At the rev-vdW-DF2//r²SCAN+rVV10 level, SiH2(NEt2)2 adsorbed on fluorinated rutile TiO2(110), with 5.2 terminal F and 5.2 bridging F per nm² (coverage 0.65 per nm², reacted: SiC8H22N2F (with F from the surface, unbound), 1 Si-H bond opened and 1 N-H bond formed) (remark: not checked against measurements; electrons probably enter the slab's conduction band, so it's sensitive to the cell and method; depends on the slab's thickness; the surface is metastable, as it has a lower form; other products may be lower) shows a reactive adsorption energy relative to the gas-phase molecule (negative = exothermic) of -3.49 eV.

At the RPBE-D3//r²SCAN+rVV10 level, B2H6 on clean GaN(10-10) (coverage 1.01 per nm², reacted: 1 of its B on 1 N, 1 of its H on 1 Ga, rearranged, and in the adsorbate 1 B-H bond opened) (remark: not checked against measurements; other products may be lower) shows a reactive adsorption energy relative to the gas-phase molecule (negative = exothermic) of -1.82 eV.